crystal  symmetry  case  functional  remark  result
Se  No. 19  neutral Li at an interstitial site (Li$_{\mathrm{i}}$), 32-atom supercell  r²SCAN+D3(BJ)  -  total spin moment m$_{s}$ of the cell 1 μB; maximum site-projected spin moment 0.250 μB
MoOBr4  I4  Cl substituting for O, 1 in 5  r²SCAN+rVV10  -  total spin moment m$_{s}$ of the cell 1 μB; maximum site-projected spin moment 0.322 μB
cinnabar-type HgSe  -  Mn substituting for Hg (Mn$_{\mathrm{Hg}}$), on 1 of 12 sublattice sites  rVV10  -  total spin moment m$_{s}$ of the cell 5 μB; maximum site-projected spin moment 4.229 μB
Pt$_{5}$NiP  No. 123  Cu substituting for Ni (Cu$_{\mathrm{Ni}}$), on 1 of 4 sublattice sites  DFT-r2SCAN  doubtful: the cells may be in different spin or electronic states, so their differences needn't come from the stated change  total spin moment m$_{s}$ of the cell 5.599 μB
AgIn$_{3}$As$_{2}$Te$_{2}$  No. 115  Sn substituting for In (Sn$_{\mathrm{In}}$) (next to 2 As and 2 Te), on 1 of 12 sublattice sites  SCAN+rVV10  doubtful  total spin moment m$_{s}$ of the cell 0.250 μB; maximum site-projected spin moment 0.037 μB
MgZn$_{3}$Sn$_{2}$O$_{8}$  No. 12  N substituting for O (N$_{\mathrm{O}}$) (next to 1 Mg, 2 Sn and 1 Zn), on 1 of 16 sublattice sites  DFT-PBEsol  -  total spin moment m$_{s}$ of the cell 0.946 μB; maximum site-projected spin moment 0.472 μB
In$_{4}$Al$_{2}$NP$_{5}$  No. 6  Sn substituting for P (Sn$_{\mathrm{P}}$) (site 4 of 5), on 1 of 10 sublattice sites  SCAN+rVV10  doubtful: the moment doesn't fit the electron count, so bands are partly filled on this k-mesh  total spin moment m$_{s}$ of the cell 0.555 μB; maximum site-projected spin moment 0.129 μB
B3 ZnO  -  Mn substituting for Zn (Mn$_{\mathrm{Zn}}$), on 1 of 27 sublattice sites  SOGGA  -  total spin moment m$_{s}$ of the cell 4.925 μB; maximum site-projected spin moment 4.247 μB
SrB$_{4}$O$_{7}$  No. 31  F substituting for O (F$_{\mathrm{O}}$) (site 3 of 4), on 1 of 28 sublattice sites  DFT-PBEsol  doubtful: the cell isn't fully relaxed  total spin moment m$_{s}$ of the cell 1 μB; maximum site-projected spin moment 0.207 μB
K2NiF4-type Ba$_{2}$ZrO$_{4}$  -  Au substituting for Zr (Au$_{\mathrm{Zr}}$), on 1 of 5 sublattice sites  DFT-PBEsol  -  total spin moment m$_{s}$ of the cell 1 μB; maximum site-projected spin moment 0.368 μB
Ca$_{2}$ZnN$_{2}$  No. 139  Cu substituting for Zn (Cu$_{\mathrm{Zn}}$), on 1 of 5 sublattice sites  DFT-PBEsol  doubtful  total spin moment m$_{s}$ of the cell 0.259 μB; maximum site-projected spin moment 0.053 μB
GeAsSe  -  Si substituting for As (Si$_{\mathrm{As}}$) in a sheet, on 1 of 12 sublattice sites  HISS  doubtful: the k-mesh, or the interpolation on it, may be too coarse  total spin moment m$_{s}$ of the cell 1 μB; maximum site-projected spin moment 0.290 μB